crystal	symmetry	case	theory	remark	result
monoclinic InGaZnO$_{4}$	P2/m	Se dopant on an O site (Se$_{O}$), cation-ordered cell, O site with 1 Ga + 3 In neighbours and average bond length 2.15 Å, M = 0 μB at charge +4, M = 1 μB at charge +3	HISS	it has rearranged away from the named sites; one charge is never the lowest (negative U); an unsure charge correction; this method missed its lab check	(4+/3+) CTL above the VBM 2.34 eV; (4+/3+) CTL below the CBM 1.70 eV
YAG (Y3Al5O12)	Ia-3d	Si on O's site	r2SCAN with HSE06 band edges	a charge may not be stable; the host's gap may be too narrow	(0/1−) CTL above the VBM 5.22 eV; (0/1−) CTL below the CBM 1.03 eV; (1−/2−) CTL above the VBM 5.42 eV; (1−/2−) CTL below the CBM 0.83 eV
Mo-on-S substitutional defect in suspended monolayer 2H-MoS$_{2}$ subjected to 2% equibiaxial tension	-	-	dielectric-dependent range-separated hybrid r2SCAN	such values missed their lab check	(1+/0) CTL above the VBM 0.59 eV; (1+/0) CTL below the CBM 1.64 eV; (+1/0) charge transition level relative to the vacuum level -5.91 eV; (0/1−) CTL above the VBM 1.59 eV; (0/1−) CTL below the CBM 0.65 eV; (0/-1) charge transition level relative to the vacuum level -4.91 eV
GaN	-	Os dopant on a Ga site (Os$_{Ga}$), total spin moment of 2 μB in the +3 charge state and 1 μB in the +2 charge state	r²SCAN	this method missed its lab check	(3+/2+) CTL above the VBM 0.06 eV; (3+/2+) CTL below the CBM 2.30 eV
low quartz (SiO$_{2}$)	-	vacant O site next to an As dopant on a Si site (Va$_{O}$–As$_{Si}$), total spin moment of 1 μB in the +2 charge state and 0 μB in the +1 charge state, with a metastable structure in the +1 charge state	DD-r2SCAN	it has rearranged away from the named sites; an unsure charge correction	(2+/1+) CTL above the VBM 2.72 eV; (2+/1+) CTL below the CBM 7.86 eV
monoclinic As$_{2}$Se$_{3}$	-	B in an interstitial position (B$_{i}$)	r2SCAN+rVV10 with HSE06 band edges	a charge may not be stable; a lower state may be missing	(3+/1+) CTL above the VBM 0.19 eV; (3+/1+) CTL below the CBM 1.81 eV
orthorhombic HfZrO$_{4}$	Cmmm	Ti in an interstitial position (Ti$_{i}$)	r2SCAN with HSE06 band edges	a lower state may be missing; less sure for a partly filled d or f shell; the carriers may be the host's own; a charge may not be stable; the host's gap may be too narrow	(1−/2−) CTL above the VBM 4.95 eV; (1−/2−) CTL below the CBM 0.35 eV
zinc-blende GeSi	F-43m	Ba on Ge's site	r2SCAN with HSE06 band edges	not converged with the cell's size	(0/1−) CTL above the VBM 0.54 eV; (0/1−) CTL below the CBM 0.55 eV
4H-SiC	-	Au in an interstitial position (Au$_{i}$), total spin moment of 1 μB in the +2 charge state and 0 μB in the +1 charge state, with a metastable structure in the +1 charge state	HSE06	-	(2+/1+) CTL above the VBM 0.48 eV; (2+/1+) CTL below the CBM 2.66 eV
SH on Se's site in free-standing monolayer InSe	-	-	dielectric-dependent range-separated hybrid r2SCAN	a shallow level, mostly set by the cell's size; depends on the cell's size; one charge is never the lowest in HSE06 (negative U); such values missed their lab check	(1+/0) CTL above the VBM 2.43 eV; (1+/0) CTL below the CBM 0.75 eV; (+1/0) charge transition level relative to the vacuum level -4.51 eV
monoclinic ZrO$_{2}$	-	Ir dopant on a Zr site (Ir$_{Zr}$)	DD-RSH-CAM	spin-orbit coupling matters here, and is left out; less sure for a partly filled d or f shell	(2+/1+) CTL above the VBM 1.67 eV; (2+/1+) CTL below the CBM 4.62 eV; (1+/0) CTL above the VBM 2.18 eV; (1+/0) CTL below the CBM 4.11 eV; (0/1−) CTL above the VBM 3.12 eV; (0/1−) CTL below the CBM 3.17 eV
B4C	Cm	P on C's site, on the 2a site with 6 B neighbours at a mean 1.74 Å	DD-RSH-CAM	this method missed its lab check	(1+/1−) CTL above the VBM 3.08 eV; (1+/1−) CTL below the CBM 0.93 eV
substitutional defect Sb_Mo in an unsupported 2H-MoTe$_{2}$ sheet one monolayer thick	-	-	rev-vdW-DF2	its spin or shape changed in this method; such values missed their lab check	(1−/2−) CTL above the VBM 1.49 eV; (1−/2−) CTL below the CBM -0.38 eV; (-1/-2) charge transition level relative to the vacuum level -3.59 eV
m-HfO$_{2}$	-	H in an interstitial position (H$_{i}$), total spin moment of 1 μB in the 0 charge state and 0 μB in the -1 charge state	DD-r2SCAN	one charge is never the lowest (negative U)	(0/1−) CTL above the VBM 3.20 eV; (0/1−) CTL below the CBM 3.38 eV
C	Fd-3m	Ce on C's site	G0W0 from r2SCAN + r2SCAN relaxation energies	not converged with the cell's size; less sure for a partly filled d or f shell; the host's gap may be too narrow; not checked against measurements	(0/1−) CTL above the VBM 5.28 eV
cubic SrTiO$_{3}$	Pm$\bar{3}$m	Co in an interstitial position (Co$_{i}$)	HSE06 + a hydrogenic model with r2SCAN's band mass	a lower state may be missing; less sure for a partly filled d or f shell; the host's gap is unsure; this method missed its lab check	(1+/0) CTL above the VBM 3.33 eV; (1+/0) CTL below the CBM 0.00 eV
amorphous HfSiO$_{4}$ with one added Co atom	-	averaged over the lowest-energy site in each cell	HSE06 on r2SCAN geometries	not checked against measurements; a learned potential made the glass; an electronic state is unsure; this method may prefer other sites	(1+/1−) CTL above the VBM 4.72 eV
α-SnO	P4/nmm	Ta dopant on a Sn site (Ta$_{Sn}$)	r2SCAN+rVV10 with HSE06 band edges	an unsure finite-size correction; spin-orbit coupling matters here, and is left out; less sure for a partly filled d or f shell; a charge may not be stable; this method missed its lab check	(2+/1+) CTL above the VBM 0.16 eV; (2+/1+) CTL below the CBM 0.11 eV
zinc-blende ZnS	F-43m	Sn on Zn's site, net spin 1 μB at charge +1 and 0 μB at charge 0	r²SCAN	this method missed its lab check	(1+/0) CTL above the VBM 1.36 eV; (1+/0) CTL below the CBM 1.35 eV
orthorhombic perovskite PbZrO$_{3}$	Pbam	P dopant on a Zr site (P$_{Zr}$)	r2SCAN with HSE06 band edges	the host's gap is unsure; this method missed its lab check	(1+/1−) CTL above the VBM 3.19 eV; (1+/1−) CTL below the CBM 0.66 eV
alpha-Bi$_{2}$Te$_{3}$	-	F in an interstitial position (F$_{i}$)	r2SCAN+rVV10 with HSE06 band edges	a lower state may be missing; spin-orbit coupling matters here, and is left out; this method missed its lab check	(1+/1−) CTL above the VBM 0.21 eV; (1+/1−) CTL below the CBM 0.64 eV
rutile TiO$_{2}$	P4$_{2}$/mnm	Ru in an interstitial position (Ru$_{i}$)	r2SCAN with HSE06 band edges	a lower state may be missing; less sure for a partly filled d or f shell; a charge may not be stable; the host's gap is unsure	(4+/3+) CTL above the VBM 1.65 eV; (4+/3+) CTL below the CBM 1.73 eV; (3+/2+) CTL above the VBM 1.75 eV; (3+/2+) CTL below the CBM 1.63 eV
OH_Se substitutional complex in monolayer 1T-PtSe$_{2}$ without substrate	-	-	HSE06	such values missed their lab check	(1+/0) CTL above the VBM 0.91 eV; (1+/0) CTL below the CBM 1.07 eV; (+1/0) charge transition level relative to the vacuum level -5.22 eV; (0/1−) CTL above the VBM 1.60 eV; (0/1−) CTL below the CBM 0.38 eV; (0/-1) charge transition level relative to the vacuum level -4.54 eV
N on O's site in amorphous In-Zn oxide (In:Zn = 1:2)	-	mean over sites	r²SCAN	a learned potential made the glass; not checked against measurements, and a related check on crystals missed	(1+/1−) CTL above the VBM 0.64 eV